Calculated properties

| Compound | Case | Functional | ²⁷Al CQ [MHz] | net spin within the atom's Voronoi cell [electrons] |
|---|---|---|---|---|
| AlN | N self-interstitial, charge +1, spin 1, about Cs symmetry, nucleus: Al with 4 N at 1.90 to 1.91 Å, 2.77 Å from the atom with the most spin | DD-PBE0 on HSE06 geometries | 1.10 | 0.003 |
| sapphire (Al₂O₃) | complex of N substituting for O and N substituting for O, charge +1, spin 1/2, about C1 symmetry, nucleus: Al with 5 O at 1.85 to 1.97 Å and 1 N at 2.04 Å, 2.04 Å from the atom with the most spin | PBEsol on HSE06 geometries | 2.84 | 0.004 |